Computed values

- aqueous cleavage of the Si-Si bond of SiH(NH2)2-SiH3 (a cluster model of silicon-rich nitride) by water, 3 further explicit waters, in pure water, associative path: PBE0-D3(BJ)/SMD//B3LYP-D4 (remark: this method missed its lab check; the change with temperature is unreliable) log10 of the per-bond transition state theory rate in s⁻¹ at 80 °C in pure H2O 1.9, log10 of the per-bond transition state theory rate in s⁻¹ at 160 °C in pure H2O 2.4
- a shorted capacitor of polar (Pca21) Hf0.5Zr0.5O2 (111) between Ir(111) electrodes, 6 cation planes thick, ordered alloy, fcc Ir strained to fit the film, abrupt single-domain model, polarization counted from cubic fluorite, with 1/2 H added for each outermost cation at its top interface, polarized toward the top interface: LDA on r²SCAN+rVV10 geometries (remark: not checked against measurements) change in conduction band offset at the top electrode relative to the stoichiometric interface -0.25 eV
- the gas-phase reaction WCl5 + Si(NH2)(OSiH3)3 → W(NH2)Cl4 + SiCl(OSiH3)3, second reactant: a molecular model of an amino group on oxide; surface modeled: silicon oxynitride: ωB97M-V//ωB97X-D3(BJ) (remark: not checked against measurements; strong spin-orbit coupling is left out) Gibbs free energy change for the reaction at 400 °C and 1 bar -53.9 kJ/mol
- amorphous In-Ga-Zn oxide (In:Ga:Zn = 3:2:1), In atom (bonded to 6 O; 2.25 Å from the defect) at an O vacancy (charge +2; the missing O was bonded to 2 In, 1 Ga and 1 Zn; nearest metals In at 2.3 Å, In at 2.3 Å, Ga at 2.3 Å, Zn at 2.4 Å and Ga at 3.6 Å): LAK on r²SCAN geometries (remark: such values missed their lab check, which had only other elements; a learned potential made the glass; includes a lasting rearrangement of the glass) QCC C_Q for In-115 110 MHz
- clean ZrN(100), etch step CF4(g) → CF3 (on 2 Zr) + F (on 1 Zr) (CF4 breaking its C-F bond), 1.36 nm² cell: transition-state theory on rev-vdW-DF2//r²SCAN+rVV10 (remark: not checked against measurements; its electronic state is in doubt) log10 of the rate per vacant site in s⁻¹ for barrier crossing from the gas phase, 1 Torr and 25 °C -2.6, log10 of the rate per vacant site in s⁻¹ for barrier crossing from the gas phase, 1 Torr and 250 °C -0.1, log10 of the rate per vacant site in s⁻¹ for barrier crossing from the gas phase, 1 Torr and 600 °C 1.5, common logarithm of the elementary-step rate constant in s⁻¹ at 25 °C, referenced to the adsorbed state 4.8, common logarithm of the elementary-step rate constant in s⁻¹ at 250 °C, referenced to the adsorbed state 8.4
- cubic diamond (C), substitutional Cd atom (Cd_C), charge -1, spin 1/2, about C3v symmetry, nucleus: Cd with 12 C at 1.90 to 2.60 Å, part of the defect, 1.94 Å from the atom with the most spin: DD-PBE0 on HSE06 geometries (remark: the isotropic part lacks core polarization) A_iso(¹¹¹Cd) 276 MHz, anisotropic ¹¹¹Cd hyperfine coupling constant b (A∥ = a + 2b) -161 MHz
- Cl diffusion along the coincidence interface of Mo(110) with bcc Ta(110), matched at 9:8 surface cells, rotated by 19.5°, Ta strained by 1.1% and 1.1%: DFT (r2SCAN) (remark: this method missed its lab check; an idealized interface; metastable, as the host can rebuild around the defect; an atom of the conductor has entered the other material) migration barrier of the Cl_Mo–V_Mo complex in the [-111] direction 5.26 eV, migration barrier of the Cl_Mo–V_Mo complex in the [1-12] direction 5.26 eV
- C_O near the a-SiO₂/a-InGaZnO₄ interface, 2.2 Å into the amorphous InGaZnO4 from interface 2: hybrid DFT (HSE06) (remark: one site in one model; shallow levels aren't counted; includes a wider rearrangement of the stack) only stable charge state within the gap of amorphous InGaZnO₄ 6 e